Computed values

When the reaction SiH3CH3* → CH3* + SiH3* on Si-terminated tetragonal MoSi2(112) precovered with 5.6 I per nm² (lateral cell area: 1.24 nm²) is calculated with optB88-vdW//rev-vdW-DF2 (remark: not checked against measurements; the surface itself rearranges; the search may have missed a lower arrangement of the layer), the reaction energy E_rxn, non-interacting separate adsorbates is 0.49 eV.

When the reaction Zr(CH3NCH2)(N(CH3)2)* → Zr(N(CH3)2)* + CH3NCH2* on Al-terminated D023-ZrAl3(110) is calculated with rev-vdW-DF2 (remark: this method puts whole depositions too far uphill), the reaction energy E_rxn, non-interacting separate adsorbates is 0.96 eV.